formula  system  functional  remark  ΔΔE_TS (covered − clean, each vs. gas phase) [eV]
reaction Ru(cymene)(tmm)* → Ru(cymene)* + tmm* on Ru(0001) precovered with 5.0 H per nm²  1.59 nm² cell, cymene: p-cymene, tmm: trimethylenemethane  optB88-vdW//rev-vdW-DF2  the same calculation in rev-vdW-DF2 missed its lab check on clean surfaces' barriers; the search may have missed a lower arrangement of the layer; the clean surface's value is doubtful; DFT didn't follow the whole path; it binds differently on the clean surface  -0.35
reaction Rh(EtCp)(chd)* → Rh(cyclo[CH2CHCHCHCHCH])(EtCp)* + H* on Rh(111) precovered with 7.6 CO per nm²  1.57 nm² cell, chd: 1,3-cyclohexadiene  RPBE//rev-vdW-DF2  the top lies below the separated reactants or products  -0.24
the reaction MoO2Br2* → MoOBr2* + O* on Mo(110) precovered with 10.7 CO per nm²  1.12 nm² cell  optB88-vdW//rev-vdW-DF2  the same calculation in rev-vdW-DF2 missed its lab check on clean surfaces' barriers; the saddle has no imaginary mode on a rigid slab; further bonds break past the saddle  4.48
dissociation of adsorbed SiH(CH3)3 to adsorbed Si(CH3)3 and H on Ir(111) with 3.1 preadsorbed acetylacetonate ligands per nm²  1.61 nm² cell, acac: acetylacetonate  optB88-vdW//rev-vdW-DF2  the same calculation in rev-vdW-DF2 missed its lab check on clean surfaces' barriers; the layer has a lower arrangement that the search missed; the barrier may be too high, as the path starts above the reactants' lowest state; the layer rearranges into a higher form than its reference, and a lower one may exist; the search may have missed a lower arrangement of the layer; the clean surface's value is doubtful; the clean surface's cell may differ in width  1.14